Simulation summary

| Crystal | Case | Method | Remark | Optical permittivity along a | Optical permittivity along b | Optical permittivity along c |
|---|---|---|---|---|---|---|
| perovskite (SrTiO$_3$)_4 cell with La occupying 1 and Li occupying 1 of the Sr positions | most stable configuration found, fully relaxed, monoclinic Cm, pseudocubic a ≤ b ≤ c | DFT (PBEsol) | the same calculation in PBEsol on the r2SCAN+rVV10 structure missed its lab check | 5.96 | 5.79 | 5.74 |